Calculated properties

Formula, Symmetry, Case, Method, Total energy per atom referenced to zero strain [meV/atom], "Average in-plane normal stress (+ tensile, − compressive) [GPa]"
trigonal ordered In0.5Al0.5P, P3m1, -3% biaxial strain in the (0001) plane, GFN1-xTB (tight binding), 19.55, -4.566
tetragonal B2AsSb, P-4m2, "+3% biaxial strain in the (100) plane, other dimensions held", GGA-PBEsol, 25.74, 8.287